DFT results

formula  space group  system  theory  rise of the phonon-limited resistivity with temperature at 300 K in r2SCAN, with any correction for spin-orbit coupling [% per K]
PtTeSe  P3m1, no. 156  spin-orbit: if heavy  Ziman's formula (on r2SCAN's electron-phonon coupling, with PBEsol's spin-orbit correction)  0.352
HfTi2N  Cmmm, no. 65  spin-orbit: if heavy  Ziman's formula (on r2SCAN's electron-phonon coupling, with PBEsol's spin-orbit correction)  0.419
Ge3Te4  R-3m  spin-orbit: if heavy  Ziman's formula (on r2SCAN's electron-phonon coupling, with PBEsol's spin-orbit correction)  0.342
TaWPS  Pmm2  spin-orbit: if heavy  Ziman's formula (on r2SCAN's electron-phonon coupling, with PBEsol's spin-orbit correction)  0.386
Sc4SbS3  P63/mmc, no. 194  -  Ziman's formula (on r2SCAN's electron-phonon coupling, with PBEsol's spin-orbit correction)  0.372
Hf2B2N  P63/mmc, no. 194  spin-orbit: if heavy  Ziman's formula (on r2SCAN's electron-phonon coupling, with PBEsol's spin-orbit correction)  0.442
Hf2PbB  P63/mmc, no. 194  spin-orbit: if heavy  Ziman's formula (on r2SCAN's electron-phonon coupling, with PBEsol's spin-orbit correction)  0.374
Sc2TaPt9  P4/mmm, no. 123  -  Ziman's formula (on r2SCAN's electron-phonon coupling, with PBEsol's spin-orbit correction)  0.352
Ta5W2Mo2B2  Cmmm, no. 65  spin-orbit: if heavy  Ziman's formula (on r2SCAN's electron-phonon coupling, with PBEsol's spin-orbit correction)  0.387
HfTi3OsIr3Sb4  R3m, no. 160  spin-orbit: if heavy  Ziman's formula (on r2SCAN's electron-phonon coupling, with PBEsol's spin-orbit correction)  0.376
CsZn2Bi2  I4/mmm, no. 139  spin-orbit: if heavy  Ziman's formula (on r2SCAN's electron-phonon coupling, with PBEsol's spin-orbit correction)  0.339
HfAl3  P4/mmm, no. 123  -  Ziman's formula (on r2SCAN's electron-phonon coupling, with PBEsol's spin-orbit correction)  0.391
ZrTaN  P4/nmm, no. 129  -  Ziman's formula (on r2SCAN's electron-phonon coupling, with PBEsol's spin-orbit correction)  0.410
TaTc  Pm-3m, no. 221  spin-orbit: if heavy  Ziman's formula (on r2SCAN's electron-phonon coupling, with PBEsol's spin-orbit correction)  0.378
K5Li2Sr2Te3  P-3m1  spin-orbit: if heavy  Ziman's formula (on r2SCAN's electron-phonon coupling, with PBEsol's spin-orbit correction)  0.350
PtCd  P4/mmm  spin-orbit: if heavy  Ziman's formula (on r2SCAN's electron-phonon coupling, with PBEsol's spin-orbit correction)  0.344